First-principles data

Calculations on Lu substituting for Gd in GdCo5 (P6/mmm) (1 in 6) with PBEsol (remark: not the ground state) yield a near-Fermi-level density of states (DOS, window half-width ≈ 0.4 eV) of 1.462 states/eV per atom, a spin polarisation near the Fermi level of -63.91 %, a total spin moment ms of the cell of 76.15 μB and a maximum spin magnetic moment on a single atom of 6.771 μB.
With PBE+D3(BJ), we obtain for Ga₅PN₃As (Cm, no. 8) a near-Fermi-level density of states (DOS, window half-width ≈ 0.4 eV) of 0.039 states/eV per atom.
With r2SCAN, we obtain for α-AlTi₃C₂ a near-Fermi-level density of states (DOS, window half-width ≈ 0.4 eV) of 0.297 states/eV per atom.
Calculations on copper on the silver site in InAgLi₂ (F4̄3m, no. 216) (1/8 substitution) with LDA yield a near-Fermi-level density of states (DOS, window half-width ≈ 0.4 eV) of 0.333 states/eV per atom.
With r2SCAN+SOC, we obtain for arsenic on the silicon site (5-fold site) in CoThSi₃ (I4mm, no. 107) (1/15 substitution) (remark: doubtful: the average over energy may be far from the value at the Fermi level itself, and can even change the other way) a near-Fermi-level density of states (DOS, window half-width ≈ 0.4 eV) of 0.340 states/eV per atom.
With SCAN, we obtain for Zr substituting for Hf (next to 6 C) in Hf4C3N (R-3m) (25% Zr) a near-Fermi-level density of states (DOS, window half-width ≈ 0.4 eV) of 0.138 states/eV per atom.
Calculations on a neutral missing barium atom in NbTiBa₂O₆ (P4/mmm, no. 123) (calculated in a cell of 30 atoms) with r2SCAN (remark: doubtful: the average over energy may be far from the value at the Fermi level itself, and can even change the other way) yield a near-Fermi-level density of states (DOS, window half-width ≈ 0.4 eV) of 0.140 states/eV per atom.
Calculations on silver on the lead site (site 1 of 3) in PbGe (P3m1, no. 156) (1/12 substitution) with optB88-vdW yield a near-Fermi-level density of states (DOS, window half-width ≈ 0.4 eV) of 0.401 states/eV per atom.
With PBEsol, we obtain for aluminum on the tin site (next to 4 Sn) in Sn₅Ge₃Si₂ (Cm, no. 8) (1/15 substitution) a near-Fermi-level density of states (DOS, window half-width ≈ 0.4 eV) of 0.134 states/eV per atom.
Calculations on a neutral missing titanium atom in TiHfSi₂ (P2₁/m, no. 11) (calculated in a cell of 32 atoms) with optB88-vdW yield a near-Fermi-level density of states (DOS, window half-width ≈ 0.4 eV) of 0.448 states/eV per atom.
With PBE, we obtain for As substituting for Se (next to 3 W) in TaWS2Se2 (P3m1) (1 in 8) (remark: doubtful) a near-Fermi-level density of states (DOS, window half-width ≈ 0.4 eV) of 0.479 states/eV per atom.
With PBEsol, we obtain for Ti₄Zr₃N₇ (Immm, no. 71) a near-Fermi-level density of states (DOS, window half-width ≈ 0.4 eV) of 0.393 states/eV per atom.
Calculations on a 2D form of VSe₂ (+1.6% in-plane biaxial strain) with PBEsol yield a near-Fermi-level density of states (DOS, window half-width ≈ 0.4 eV) of 0.605 states/eV per atom, a spin polarisation near the Fermi level of -0.82 % and a maximum spin magnetic moment on a single atom of 0.445 μB.
Calculations on a neutral missing zinc atom (14-fold site) in Zn₅Ta₄ (I4/mmm, no. 139) (calculated in a cell of 27 atoms) with PBE yield a near-Fermi-level density of states (DOS, window half-width ≈ 0.4 eV) of 0.555 states/eV per atom.
Calculations on silicon on the aluminum site in AlInTi₄C₂ (P6̄m2, no. 187) (1/4 substitution) with PBE yield a near-Fermi-level density of states (DOS, window half-width ≈ 0.4 eV) of 0.346 states/eV per atom.
Calculations on a substitutional tin impurity in Sb (C2/m, no. 12) (12.5% Sn doping, -1% biaxial strain in the (101̄0) plane) with PBE (remark: doubtful) yield a near-Fermi-level density of states (DOS, window half-width ≈ 0.4 eV) of 0.349 states/eV per atom.